Simulation summary

## lutetium (P6$_3$/mmc)
optB88-vdW results
Lu spin magnetic moment m$_s$: 0.00 Bohr magnetons